formula & symmetry & system & method & remark & result & expt. \\
\hline
rhombohedral Ge7 S1 Se5 Te1 & R3m & - & DFT-r2SCAN & doubtful: it relaxed to a cell whose proportions differ from the given one's by over 8% & ΔE$_{f}$ -0.14 eV atom⁻¹ & - \\
rhombohedral gold boride Au$_{3}$B$_{2}$ & R-3c & in the Pt$_{3}$B$_{2}$ lattice & HISS+SOC & - & calculated band gap E$_{g}$ 0.00 eV & - \\
rhombohedral calcium lanthanum tantalum oxide Ca$_{2}$LaTaO$_{6}$ & R-3 & - & rev-vdW-DF2 & - & calculated band gap E$_{g}$ 3.79 eV & - \\
cubic BaSi$_{2}$ & - & under biaxial strain of -1.2% in the (001) plane & PBEsol+D3(BJ)-ATM+SOC & - & lowest zone-center optical phonon frequency (negative if imaginary) 59.50 cm^-1 & - \\
monoclinic Ga4 Ge3 Si1 Te4 & Cm & - & DFT-HSE06 & - & calculated band gap E$_{g}$ 0.96 eV & - \\
rock-salt PbSe & - & +4.5% shear, axes [110] and [001] & GW (G₀W₀@HSE06) & - & calculated band gap E$_{g}$ 0.61 eV & unstrained PbSe (halite, Fm-3m): band gap 0.26 eV (298 K) \\
triclinic cesium tin gallium fluoride CsSnGaF$_{6}$ & P1 & -1.2% [001] uniaxial strain & DFT-HSE06 & doubtful: this method may have relaxed the cell to another structure than the given one; without LO-TO splitting & top zone-centre optical mode 568 cm^-1 & - \\
Mg3Y3CuSi2 & P-62m & - & rSCAN & doubtful: it includes the strain energy of another functional's geometry & ΔE$_{f}$ -0.59 eV atom⁻¹ & - \\
rhombohedral As1 Ga3 In1 P3 & R3m & - & CHGNet 0.3.0+D3(BJ) (machine-learned potential) & - & average volume per atom 21.8 A^3/atom & - \\
hexagonal titanium aluminum nitride Ti$_{3}$AlN$_{2}$ & P6$_{3}$/mmc & - & DFT-PBEsol & - & bulk modulus B$_{0}$ 190 GPa & - \\
tetragonal ordered GeS$_{0.5}$Se$_{0.5}$ & I4$_{1}$/amd & - & WC & without LO-TO splitting & top zone-centre optical mode 194 cm^-1 & - \\
rhombohedral scandium bismuth oxide ScBiO$_{3}$ & R-3 & P = 2 GPa & DFT-PBEsol & - & ε$_{s}$ 33.0 & - \\
monoclinic Bi1 La1 Rb2 S3 Te1 & Pm & - & DFT-r2SCAN & - & mass density 4.730 g/cm³; avg. NN distance r$_{NN}$ 2.976 Å; a 7.568 Å; b 4.350 Å; c-axis lattice parameter 8.339 Å; ∠(a, c) of the conventional cell 108.3 degrees & - \\
rhombohedral lanthanum titanium telluride La$_{2}$TiTe & R-3m & - & DFT-PBEsol & not the ground state & bulk modulus B$_{0}$ 44 GPa & - \\
orthorhombic zirconium titanium nitride Zr$_{2}$TiN$_{3}$ & Immm & - & MACE-MPA-0 (machine-learned potential) & - & average volume per atom 11.5 A^3/atom & - \\
TaMo4 & R-3m & - & MACE-MPA-0 (machine-learned potential) & - & ΔE$_{f}$ -0.10 eV atom⁻¹ & - \\